Calculated properties

Calculations on monoclinic K3Mn2CrO6 in C2/m with r2SCAN+U+rVV10 yield a magnetic moment per atom of 0.00 μ_B/atom.
With r2SCAN, we obtain for tetragonal NaCo2GaSe4 in I-42m a magnetic moment per atom of 0.00 μ_B/atom.